First-principles data

When an O atom (bonded to 3 In at 2.01 to 2.08 Å) in InGaZnO₄ (amorphous, quench rate = 270 K/ps) (sample 2, generated by quenching, no defect introduced) is calculated with LAK on r²SCAN geometries (remark: such values missed their lab check; a learned potential made the glass), the ¹⁷O quadrupole coupling C_Q (eQV_zz/h) is 5.18 MHz.